HCOO on EtCp-precovered Ru(10-15) (1.8 EtCp/nm²), supercell area of 1.69 nm² / r2SCAN+rVV10//rev-vdW-DF2 (remark: the same calculation in rev-vdW-DF2 missed its lab check on clean surfaces) / formation energy (against H2O(g), CH4(g) and H2(g)): 0.00 eV
cyclo[CH2CHCHCHCHCH] adsorbed on Ru/Si-terminated CsCl-type RuSi(110) precovered with 14.4 Si per nm², 0.97 nm² cell / optB88-vdW//rev-vdW-DF2 (remark: the same calculation in rev-vdW-DF2 missed its lab check on clean surfaces) / formation energy (against CH4(g) and H2(g)): 5.32 eV / change in adsorption energy from the clean surface (positive if weaker): -0.16 eV
PH on the (100) surface of rhodium / r2SCAN+rVV10//rev-vdW-DF2 (remark: the same calculation in rev-vdW-DF2 missed its lab check) / formation energy (against PH3(g) and H2(g)): -3.43 eV
atomic Ni adsorbed on Ni-terminated δ-Ni2Si(100) (axes b < a < c) precovered with 5.7 CO per nm², supercell area of 1.05 nm² / optB88-vdW//rev-vdW-DF2 (remark: the same calculation in rev-vdW-DF2 missed its lab check on clean surfaces) / formation energy (against Ni(s)): 0.04 eV / change in adsorption energy from the clean surface (positive if weaker): 0.02 eV
SiH2Cl adsorbed on Si-terminated C54-TiSi2(111) precovered with 1.7 C6H6 per nm², 1.82 nm² cell / r2SCAN+rVV10//rev-vdW-DF2 (remark: the same calculation in rev-vdW-DF2 missed its lab check on clean surfaces) / formation energy (against SiH4(g), HCl(g) and H2(g)): -1.54 eV
vacant O site near the interface of orthorhombic-phase Hf0.5Zr0.5O2(100) on amorphous Al2O3, 4.2 Å into the amorphous Al2O3 from interface 1, at a site bonded to 3 Al, Fermi level at the VBM of orthorhombic Hf0.5Zr0.5O2, against O2 molecules / r2SCAN (remark: one site in one model; not checked against measurements) / formation energy (charge +1): 3.90 eV / formation energy (charge 0): 6.85 eV
atomic H coadsorbed with 5.3 preadsorbed I atoms per nm² on Mo(110), supercell area of 1.12 nm² / rev-vdW-DF2 (remark: this method missed its lab check on clean surfaces) / formation energy (against H2(g)): -0.61 eV / change in adsorption energy from the clean surface (positive if weaker): 0.09 eV
C at the Si site near the SiO2/polar 4H-SiC interfaces, model no. 3, 4.1 Å into the amorphous SiO2 from interface 1, the Si face, (0001), of 4H-SiC against SiO2, at a site bonded to 4 O, Fermi level at the VBM of 4H-SiC, against graphite and Si / r2SCAN (remark: one site in one model; not checked against measurements) / formation energy (charge +1): 7.31 eV
atomic H on Ir(111) pre-covered by 1,1,1,5,5,5-hexafluoropentane-2,4-dionate at 1.9 per nm², 1.61 nm² cell, hfac: hexafluoroacetylacetonate / RPBE//rev-vdW-DF2 (remark: the same calculation in rev-vdW-DF2 missed its lab check on clean surfaces) / formation energy (against H2(g)): -0.31 eV
interstitial H near the a-La2O3/a-HfO2 interface, 5.3 Å from interface 2 inside amorphous La2O3, coordinated by 1 La + 1 O in the +1 charge state and by 3 La in the -1 state, Fermi level at the a-La2O3 valence-band maximum, isolated H2 molecule as reference / r2SCAN (remark: one site in one model; not checked against measurements) / formation energy (charge +1): -2.36 eV
SiCl2OCH3 on the Si-terminated ZrSi2(021) surface (axes c < a < b) / rev-vdW-DF2 (remark: this method missed its lab check) / formation energy (against CH4(g), H2O(g), SiH4(g), HCl(g) and H2(g)): -2.85 eV
cyclo-CCHCHCHCHCH–Ru adsorbed on the mixed Al–Ru termination of RuAl(110) / rev-vdW-DF2 (remark: this method missed its lab check; an adsorbate's ring lies on the surface, and has nearly left its metal) / formation energy (against Ru(s), CH4(g) and H2(g)): 6.08 eV
Hf(cyclo[CCHCHCHCH])(N(CH3)2)3 adsorbed on Si-terminated HfSi(210) (axes b < c < a) / optB88-vdW//rev-vdW-DF2 (remark: the same calculation in rev-vdW-DF2 missed its lab check; an adsorbate's ring lies on the surface, and has nearly left its metal) / formation energy (against Hf(s), CH4(g), NH3(g) and H2(g)): 6.16 eV
O interstitial near the Al2O3/GaN(0001) interface, 0.0 Å into the GaN from interface 2, the N face, (000-1), of GaN against Al2O3, bonded to 3 Ga at charge +2, bonded to 3 Al at charge -2, Fermi level at the VBM of GaN, against O2 molecules / r2SCAN (remark: one site in one model; includes a wider rearrangement of the stack; the defect moves or rebonds away from this site; its depth differs with its charge; not checked against measurements) / formation energy (charge +2): -0.98 eV / formation energy (charge +1): 0.24 eV
gallium vacancy near the heterointerface of pseudomorphic In0.5Ga0.5As grown on InP(001), 5.2 Å into the In0.5Ga0.5As from interface 1, at a site bonded to 4 As, Fermi level at the VBM of In0.5Ga0.5As, against α-Ga / HSE06 (remark: one site in one model; a hybrid's energy for a metal is a doubtful reference; not checked against measurements) / formation energy (charge -2): 4.36 eV / formation energy (charge -3): 4.90 eV
CCCHCHCC adsorbed on the Si/Ti-terminated Ti5Si3(0001) surface / RPBE//rev-vdW-DF2 (remark: the same calculation in rev-vdW-DF2 missed its lab check; the program warned about an electronic state) / formation energy (against CH4(g) and H2(g)): 8.64 eV
CH3C(CH3)NCCH3 adsorbed on Al-terminated NiAl(100) / r2SCAN+rVV10//rev-vdW-DF2 (remark: the same calculation in rev-vdW-DF2 missed its lab check) / formation energy (against CH4(g), NH3(g) and H2(g)): 4.02 eV
chlorine substituting for oxygen in amorphous indium zinc oxide with In:Zn = 5:1, O site, d(In–O) = 2.10, 2.11, 2.15 Å in the defect-free cell, EF = E_CBM, chemical potentials from ½Cl2 and ½O2 / HSE06 (remark: a learned potential made the glass; not checked against measurements; one site in one model; may include the glass's own relaxation; includes a lasting rearrangement of the glass) / formation energy (charge +1): 0.70 eV
single H trapped at an O vacancy in amorphous Sn–Zn–O with an Sn:Zn cation ratio of 1:2, mean over sites, Fermi level at the conduction band minimum, against ½O2 and ½H2 / HSE06 (remark: a learned potential made the glass; not checked against measurements) / formation energy (charge +1): 3.17 eV
interstitial Ga near the a-Al2O3/a-InGa3Zn2O8 interface, 6.7 Å into the amorphous InGa3Zn2O8 from interface 1, bonded to 5 O at charge +3, Fermi level at the VBM of amorphous InGa3Zn2O8, against α-Ga / HSE06 (remark: one site in one model; includes a wider rearrangement of the stack; the defect moves or rebonds away from this site; not converged with the cell's size; a hybrid's energy for a metal is a doubtful reference; not checked against measurements) / formation energy (charge +3): -8.40 eV
interstitial O near the interface of monoclinic ZrO2(001) on amorphous SiO2, 4.1 Å into the amorphous SiO2 from interface 1, bonded to 2 Si at charge 0, bonded to 2 Si at charge -2, Fermi level at the VBM of monoclinic ZrO2, against O2 molecules / HSE06 (remark: one site in one model; includes a wider rearrangement of the stack; the defect moves or rebonds away from this site; not converged with the cell's size; its depth differs with its charge; not checked against measurements) / formation energy (charge -2): 6.82 eV
CH3C(O)CHC(CH2)O on the Si-terminated IrSi(011) surface (axes b < a < c) with a precoverage of 15.3 Si per nm², supercell area of 1.57 nm² / r2SCAN+rVV10//rev-vdW-DF2 (remark: the same calculation in rev-vdW-DF2 missed its lab check on clean surfaces; the surface itself rearranges; an adsorbed state may be short-lived; the layer is metastable) / formation energy (against CH4(g), H2O(g) and H2(g)): 4.01 eV / change in adsorption energy from the clean surface (positive if weaker): 0.27 eV
Al on Hf's site near the interface of monoclinic HfO2(001) on amorphous SiO2, 0.6 Å into the monoclinic HfO2 from interface 2, at a site bonded to 7 O, Fermi level at the VBM of monoclinic HfO2, against fcc Al and hcp Hf / HSE06 (remark: one site in one model; a hybrid's energy for a metal is a doubtful reference; not checked against measurements) / formation energy (charge +1): 3.70 eV / formation energy (charge 0): 4.72 eV / formation energy (charge -1): 5.79 eV
Al(dmap)I adsorbed on Al/Cu-terminated η2-CuAl(001) (axes b < c < a), dmap: 1-dimethylamino-2-propoxide / rev-vdW-DF2 (remark: this method missed its lab check) / formation energy (against Al(s), CH4(g), H2O(g), NH3(g), HI(g) and H2(g)): 0.07 eV